Simulation summary

Si at infinite dilution in η′-Cu$_6$Sn$_5$ was studied in r2SCAN (remark: it replaces Sn; with a chemical potential of 0.0 eV for the replaced atom), where its heat of solution from its element equals 0.48 eV.

The B–B complex (B$_{\mathrm{Be}}$–B$_{\mathrm{Be}}$) in wurtzite beryllium oxide was studied in HSE06 (remark: the host may rearrange around B_Be–B_Be(-4); B_Be–B_Be(-4) may not be converged), where its transition level above valence band (-2/-4) equals 7.83 eV and its transition level below conduction band (-2/-4) equals 1.75 eV.

Within r2SCAN, the (001) facet of BN$_2$Zr$_4$ in Cmcm, no. 63 (top layer Zr, then N) is found to have a work function of 3.36 eV.

The (101) surface of ZrSeS2 in P21/m (ending in S over ZrS, Se and S, from the bulk band edges) was studied in r²SCAN+rVV10, where its electron affinity equals 4.45 eV.

Within r2SCAN, a dilute B solute on Si's site in Mn3Al9Si in P63/mmc is found to have a heat of solution at saturation of 1.05 eV, a change of volume of -8.3 Å³ per solute atom and a solute moment of -0.1 μB.

Within r2SCAN, the (100) facet of Pt$_2$Se$_2$Y$_7$ in Imm2, no. 44 (top layer Pt2Se2Y7, then Pt2Se2Y7) is found to have an outer atoms move out from slab middle (Pt) of -0.24 Å.

Within r²SCAN with HSE06 band edges, F substituting for S (F$_{\mathrm{S}}$) in CuGaHg$_2$S$_4$ in I$\bar{4}$, no. 82 (in the growth that favours it most) (remark: further charges may be stable) is found to have a formation energy with Fermi level in mid gap of 0.68 eV.

Within r2SCAN, the (001) facet of LaPd$_2$Si$_2$ in I4/mmm, no. 139 (top layer La, then Si and, on the other side, top layer Si, then 2 Pd) is found to have a mean surface energy of 1.51 J/m² and a mean tensile surface stress averaged over directions of 0.6 N/m.

Within DD-RSH-CAM, interstitial V in ZnV2O6 in Pbcn is found to have a transition level above valence band (0/-1) of 2.14 eV and a transition level below conduction band (0/-1) of 2.06 eV.

Within r2SCAN, the (110) surface of cubic perovskite BaMoO3 in Pm-3m (ending in half a plane of O over BaMoO) is found to have a surface energy of 1.40 J/m2.

Ni migration by the interstitial mechanism in SnO2 (rutile, charge +2, unpaired electrons: 2) was studied in CCSD(T) embedded in RPA+ (remark: By the program's test, r2SCAN's top is a crossing of two electronic states, and not a smooth saddle; this method missed its lab check), where its migration barrier (along [0 0 1]) equals 0.83 eV.

Within r²SCAN with HSE06 band edges, N substituting for O (N$_{\mathrm{O}}$) in Ruddlesden-Popper strontium orthostannate in I4/mmm, no. 139 (site 4c at 0 0.5 0) (remark: further charges may be stable) is found to have a transition level above valence band (+3/+2) of 0.81 eV, a transition level below conduction band (+3/+2) of 3.70 eV, a transition level above valence band (+2/0) of 1.49 eV, a transition level below conduction band (+2/0) of 3.02 eV, a transition level above valence band (0/-1) of 2.09 eV and a transition level below conduction band (0/-1) of 2.42 eV.

The Mg–O complex (Mg$_{\mathrm{Si}}$–O$_{\mathrm{i}}$) in beta-silicon nitride was studied in HSE06 (remark: Mg_Si–O_i(+1) can rearrange into a lower defect; Mg_Si–O_i can rearrange into a lower defect), where its binding energy (positive if they attract) (Mg_Si(0) + O_i(+1) → Mg_Si–O_i(+1)) equals 1.62 eV.

The (001) surface of C8H16CoO12 in P-1 (ending in H over H and O, from the bulk band edges) was studied in HSE06, where its ionization potential equals 5.09 eV.

Within r2SCAN, the (010) surface of Ho3Ru2Ge3 in Cmcm (ending in 2 Ho over 2 Ge) is found to have a work function of 3.01 eV.

Mg substituting for Al (Mg$_{\mathrm{Al}}$) in AlCu$_2$InS$_4$ in I$\bar{4}$2m, no. 121 was studied in r²SCAN with HSE06 band edges, where its unpaired electrons (charge 0) equals 1 and its unpaired electrons (charge -1) equals 0.00.